First-principles data

Compound & Symmetry & System & Functional & Signed inversion gap at the r2SCAN level (positive if normal, negative if inverted) [eV] \\
\hline
Bi2Au3K3 & R-3m, rhombohedral & - & r²SCAN with spin-orbit coupling & 0.55 \\
OsRbCl6 & F-43m, cubic & spins: c & r²SCAN with spin-orbit coupling & 1.13 \\
MgHg3Se4 & I-42m & - & r²SCAN with spin-orbit coupling & 0.26 \\
IrF6 (iridium(VI) fluoride) & R-3, rhombohedral & spins: c & r²SCAN with spin-orbit coupling & 3.14 \\
In2Po2Te & R3m, rhombohedral & - & r²SCAN with spin-orbit coupling & -0.19 \\